{"compound": "amorphous HfO2 with 6.7 OH per nm²", "system": "reaction O-H* + GaCl3 → O-GaCl2* + HCl, 1.19 nm² cell, gas at 10 Pa", "method": "transition-state theory on ωB97M-V//r2SCAN+rVV10", "remark": "r2SCAN+rVV10 missed its lab check on sticking probabilities; a lower path may exist; an upper limit; includes a surface proton's move; one patch of a glass that a learned potential made; the products lie above the transition state; the saddle covers only an earlier part of the step; with estimated vibrations", "Ea(from adsorbed state, 250 °C) in the Arrhenius rate law [eV]": 1.18, "log10 of the rate constant from the adsorbed state in s⁻¹ at 250 °C": 0.9}